rev-vdW-DF2 predicts that AlI3 on θ-CuAl2(001), Al-terminated, precovered with dmap at 2.2 nm⁻² (1.83 nm² cell, dmap: 1-dimethylamino-2-propoxide) (remark: the surface itself rearranges) has a shortest Al(adsorbate)–Al(surface) bond length of 2.54 Å, a minimum adsorbate–surface I–Al distance of 2.97 Å and a longest aluminum-iodine bond length in the adsorbate of 2.73 Å.